Calculated properties

Formula; Space group; System; Method; Defect formation energy E_f (EF at midgap, most favorable chemical potentials) [eV]
Ca2MgSn3Te6; #164; H at an interstitial site; the study of a defect (r2SCAN, against HSE06's band edges); 1.52